Computed values

formula  space group  system  functional  remark  result
RuCu5  C2/m  neutral C interstitial, 30-atom cell  r²SCAN  -  N(E) within ~0.4 eV of E<sub>F</sub> 0.443 states/eV per atom
La<sub>4</sub>PSb<sub>3</sub>  Cmmm, no. 65  -  HSE  -  N(E) within ~0.4 eV of E<sub>F</sub> 0.097 states/eV per atom
zirconium nickel silicide (ZrNiSi<sub>2</sub>)  Cmcm, no. 63  -  HISS  -  theoretical energy gap 0.00 eV
double perovskite Sr<sub>2</sub>AlTaO<sub>6</sub>  Fm-3m, no. 225  substitutional In impurity at the Sr site (In<sub>Sr</sub>), with 25% indium  AM05  doubtful  total magnetic moment per cell 0.321 μB; maximum spin magnetic moment on a single atom 0.142 μB
double perovskite Sr<sub>2</sub>InSbO<sub>6</sub>  -  substitutional S impurity at the O site (S<sub>O</sub>) (site 3 of 3), site fraction 1/24  r²SCAN  -  substitutional energy 3.69 eV
VW<sub>3</sub>CN<sub>3</sub>  P3m1, no. 156  (11-20) surface plane, 5.7 Å thin film  GGA-PBEsol  -  theoretical energy gap 0.00 eV
Nb<sub>2</sub>WS<sub>4</sub>Se<sub>2</sub>  -  substitutional Sb impurity at the Se site (Sb<sub>Se</sub>) in a sheet, site fraction 1/8  r²SCAN  doubtful  work function Φ 5.93 eV
HfZrO  Cmmm  -  HSE  -  cell volume per atom 15.7 Å³/atom
intermetallic CaIr<sub>2</sub>Zn<sub>4</sub>  I4/mmm, no. 139  (101) surface plane, 4.1 Å thin film  PET-OMAD-S (machine-learned potential)  -  surface energy γ 1.45 J/m²
cesium thallium antimonide (Cs<sub>2</sub>TlSb)  Imm2, no. 44  (100) surface plane, 13.8 Å thin film  PBEsol+D3(BJ)  -  electron affinity 1.66 eV
SnGeSeTe  R3m, no. 160  (11-20) surface plane, 8.4 Å thin film  HSEsol  -  theoretical energy gap 1.17 eV
intermetallic CoPt<sub>5</sub>  P-62m, no. 189  -  GGA-PBEsol  -  E<sub>f</sub> 0.03 eV/atom
A15 Mo<sub>3</sub>Pt  -  substitutional Ga impurity at the Mo site (Ga<sub>Mo</sub>), site fraction 1/24  rev-vdW-DF2  -  N(E) within ~0.4 eV of E<sub>F</sub> 0.965 states/eV per atom
ZrNb3V8  P3m1  neutral Nb vacancy (next to 4 Nb and 12 V), 36-atom cell  HSE  -  N(E) within ~0.4 eV of E<sub>F</sub> 0.891 states/eV per atom
L12 MnPt<sub>3</sub>  Pm-3m, no. 221  substitutional Ni impurity at the Mn site (Ni<sub>Mn</sub>), site fraction 1/8  HSE  doubtful  spin polarisation in the vicinity of the Fermi level 0.46 %; total magnetic moment per cell 37.32 μB
intermetallic Hf<sub>2</sub>ZrPd<sub>9</sub>  P4/mmm, no. 123  neutral vacant Pd site (Va<sub>Pd</sub>) (site 2 of 4), pure-element reservoirs, 24-atom supercell  HSE  doubtful: it includes the strain energy of another functional's geometry  E<sub>form</sub> 2.67 eV